Task: estimate the r2SCAN meta-GGA result for β-HgS in F-43m.
Answer: polycrystalline longitudinal sound velocity 3.226 km s⁻¹, polycrystalline shear wave velocity 1.378 km s⁻¹ and θ_D^el 155.9 K
In experiments on HgS (cinnabar, P3121), the longitudinal speed of sound is 2.4 km/s and the transverse speed of sound is 1.27 km/s. In experiments on HgS (phase not stated), the Debye temperature is 152 K (calorimetric, extrapolated to 0 K).

Task: estimate the PBE+U result for monoclinic V2NiO3F3 in Pc.
Answer: largest on-site spin moment 1.930 μ_B

Task: estimate the r2SCAN meta-GGA result for Si2N2O in Cmc21.
Answer: computed smallest valence-to-conduction band gap at the same k-point 5.611 eV

Q: What does DFT (PBE) give for hexagonal ordered Si0.5Ge0.5 in P63mc?
A: The cell parameter a is 3.950 angstrom, the lattice parameter c is 19.59 angstrom, the crystal density is 3.789 g/cm³, the average distance from each atom to its closest neighbor is 2.422 angstrom, the shortest bond length from Ge to its first coordination sphere is 2.425 angstrom and the longest Ge bond length in the first coordination shell is 2.449 angstrom.

Task: estimate the PET-MAD-S 1.6 (machine-learned potential) result for 21R-SiC in R3m (-1% equibiaxial strain in (0001)).
Answer: E_strain 3.580 meV/atom and ⟨σ_∥⟩ (tension positive) -5.675 GPa

Q: What does DFT (PBE) give for trigonal hafnium titanium molybdenum nitride (HfTi2Mo3N6) in P3m1?
A: The DOS within ~0.4 eV of E_F is 0.407 states/eV per atom.

Task: estimate the DFT (PBE) result for rhombohedral ordered AlAs0.75Sb0.25 in R3m (+2% equibiaxial strain in (0001)).
Answer: computed smallest valence-to-conduction band gap at the same k-point 0.527 eV

Q: What does DFT-LDA give for orthorhombic KVSO6 in P212121 (remark: doubtful: the cell may not be fully relaxed)?
A: The computed smallest valence-to-conduction band gap at the same k-point is 1.758 eV.

Q: What does DFT-LDA give for Fe2IrPd3Ni2 in Pmmm?
A: The crystal density is 12.31 g/cm³, the average distance from each atom to its closest neighbor is 2.569 angstrom, the cell parameter a is 3.568 angstrom, the lattice constant b is 3.767 angstrom, the lattice parameter c is 7.435 angstrom and the ⟨d⟩ from the Ir site to its 12 NNs is 2.599 angstrom.

Q: What does TPSS give for orthorhombic ScBN2 in Pmm2 (at the lattice parameters of AlBN2)?
A: The computed band gap is 0.00 eV.

Q: What does DFT-LDA give for orthorhombic AuCuSn2 intermetallic in Pnnm (uniaxial [001] strain of +2%, laterally clamped)?
A: The DOS within ~0.2 eV of E_F is 0.314 states/eV per atom, the E_strain is 3.434 meV/atom and the uniaxial normal stress (compression negative) is 2.873 GPa.

Q: What does DFT (PBEsol) give for tetragonal ordered Cd0.5Hg0.5Se in P-4m2?
A: The volume per atom is 28.6 A^3/atom.